crystal & space group & case & functional & remark & result \\
\hline
wurtzite-derived MoN$_4$Zn$_3$ & - & - & evGW0 & - & calculated band gap 3.55 eV \\
Bi$_2$OSe$_2$ & P4/nmm, no. 129 & - & vdW-DF3-opt2 & - & volume 24.2 Å³/atom \\
Bi$_2$CaTl & P4/mmm, no. 123 & - & r2SCAN+rVV10 & - & energy of formation -0.46 eV/atom \\
KHo2CuSe4 & #63 & - & r2SCAN+rVV10 & - & binding energy of a hydrogen-like donor 74.2 meV; orbital radius of a hydrogen-like donor 6.7 Å; static permittivity that screens a point charge 14.6 \\
Ag$_{40}$Au$_{15}$Pd & P1, no. 1 & - & r²SCAN & - & bulk modulus 116 GPa \\
BiNaTe$_2$ & R$\bar{3}$m, no. 166 & - & HSE & - & calculated least direct gap 1.86 eV; calculated band gap with spin-orbit coupling 0.76 eV \\
niobium ditelluride & R3m, no. 160 & - & r2SCAN+rVV10 & - & exfoliation energy 22.47 meV/Å² \\
AgAs$_8$O$_{32}$Sr$_3$Zr$_4$ & P1, no. 1 & (103) facet & r²SCAN & may be polar & surface energy 0.60 J/m2 \\